Calculated properties

hexagonal Ag2In (#194), at 6 GPa
functional: DFT-PBE
theoretical energy gap: 0.00 eV

trigonal GaAl2PAs2 (#156), +1.5% uniaxial strain along [0001]
functional: HSE06@PBE
theoretical energy gap: 1.95 eV